Q: What does rev-vdW-DF2 give for a 5-layer stack of WS2 in AbA BcB CaC AcA CaC stacking (sites labeled bottom to top, uppercase for anions and lowercase for cations) (remark: not checked against measurements)?
A: The vertical distance between the adjacent surface atomic planes of layers 1 and 2, counted from the bottom is 3.051 Å, the vertical distance between the adjacent surface atomic planes of layers 2 and 3, counted from the bottom is 3.050 Å, the vertical distance between the adjacent surface atomic planes of layers 3 and 4, counted from the bottom is 3.055 Å and the vertical distance between the adjacent surface atomic planes of layers 4 and 5, counted from the bottom is 3.056 Å.

Q: What does r2SCAN+rVV10 give for a 5-layer stack of MoS2 in AbA BcB CbC BcB AbA stacking (sites labeled bottom to top, uppercase for anions and lowercase for cations)?
A: The vertical distance between the adjacent surface atomic planes of layers 1 and 2, counted from the bottom is 3.097 Å, the vertical distance between the adjacent surface atomic planes of layers 2 and 3, counted from the bottom is 3.110 Å, the vertical distance between the adjacent surface atomic planes of layers 3 and 4, counted from the bottom is 3.110 Å and the vertical distance between the adjacent surface atomic planes of layers 4 and 5, counted from the bottom is 3.097 Å.

Task: estimate the optB86b-vdW result for a stack of MoS2, WS2 and WS2 (bottom to top) in AbA BcB AbA stacking (bottom-up stacking notation, uppercase anions, strained into a commensurate 1×1 cell) (remark: not checked against measurements).
Answer: vertical distance between the adjacent surface atomic planes of layers 1 and 2, counted from the bottom 3.056 Å and vertical distance between the adjacent surface atomic planes of layers 2 and 3, counted from the bottom 3.069 Å

Task: estimate the r2SCAN+rVV10 result for a 4-layer stack of BN in Ab Bc Ca Ab stacking (sites labeled bottom to top, uppercase for anions and lowercase for cations).
Answer: vertical distance between the adjacent surface atomic planes of layers 1 and 2, counted from the bottom 3.278 Å, vertical distance between the adjacent surface atomic planes of layers 2 and 3, counted from the bottom 3.267 Å and vertical distance between the adjacent surface atomic planes of layers 3 and 4, counted from the bottom 3.278 Å

Task: estimate the r2SCAN+rVV10 result for a 5-layer stack of WSe2 in AbA CaC AbA BaB AcA stacking (sites labeled bottom to top, uppercase for anions and lowercase for cations).
Answer: vertical distance between the adjacent surface atomic planes of layers 1 and 2, counted from the bottom 3.279 Å, vertical distance between the adjacent surface atomic planes of layers 2 and 3, counted from the bottom 3.271 Å, vertical distance between the adjacent surface atomic planes of layers 3 and 4, counted from the bottom 3.258 Å and vertical distance between the adjacent surface atomic planes of layers 4 and 5, counted from the bottom 3.279 Å

Q: What does LDA give for a 4-layer stack of InSe in AbbA BccB CbbC AccA stacking (sites labeled bottom to top, uppercase for anions and lowercase for cations) (remark: not checked against measurements)?
A: The vertical distance between the adjacent surface atomic planes of layers 1 and 2, counted from the bottom is 2.875 Å, the vertical distance between the adjacent surface atomic planes of layers 2 and 3, counted from the bottom is 2.952 Å and the vertical distance between the adjacent surface atomic planes of layers 3 and 4, counted from the bottom is 2.875 Å.